First-principles data

When Ca4 Ge1 S2 Te3 [P1, triclinic] is calculated with r2SCAN (remark: doubtful), the electron effective mass is 0.48 m0. We ran HISS on a freestanding sheet of 4H-silver iodide [P63mc, hexagonal] (1 ML) and found that its electron effective mass is 0.37 m0. We ran HSE06 on Fr2NiH3F [Fmm2] and found that its electron effective mass is 0.62 m0. We ran r2SCAN+D3(BJ) on BaBiSbO4 [C2/m] and found that its electron effective mass is 2.18 m0. We ran r2SCAN+D3(BJ) on a freestanding sheet of kermesite (antimony oxysulfide) [P-1, triclinic] (2 monolayers) and found that its electron effective mass is 1.15 m0. We ran rev-vdW-DF2 on MgZn4S3Te2 [R3m] (remark: doubtful: the gap is so narrow that the bands may be inverted) and found that its electron effective mass is 0.12 m0. When TiGeTe6 [C2/m] is calculated with HSE06+D3(BJ), the electron effective mass is 0.24 m0. When S8 Sn3 Ti1 [P2/m, monoclinic] is calculated with TASK, the electron effective mass is 0.71 m0. We ran LDA on Cd2Zn3S2Se3 [Imm2] and found that its electron effective mass is 0.08 m0. We ran r2SCAN on ordered Bi2Mo0.5W0.5O6 [C2, monoclinic] (remark: doubtful) and found that its electron effective mass is 1.53 m0. When As1 Ba2 Mg1 Sb1 [Cmc21, orthorhombic] is calculated with BLYP, the electron effective mass is 0.37 m0. When Cl1 F1 In2 S8 Sb4 [Cm, monoclinic] is calculated with r2SCAN+D3(BJ), the electron effective mass is 0.35 m0. We ran r2SCAN on ordered In0.6Al0.2Ga0.2Sb0.2As0.8 [Cm, monoclinic] (remark: doubtful: the gap is so narrow that the bands may be inverted) and found that its electron effective mass is 0.03 m0. When O5 Ti1 W1 [Cm, monoclinic] is calculated with PBEsol, the electron effective mass is 0.71 m0. We ran r2SCAN+D3(BJ) on Bi3SbS2Se4 [Pm] and found that its electron effective mass is 0.20 m0. When a freestanding sheet of Cr1 I1 Se1 [P21/m, monoclinic] (2 monolayers) is calculated with HSE12s, the electron effective mass is 0.44 m0.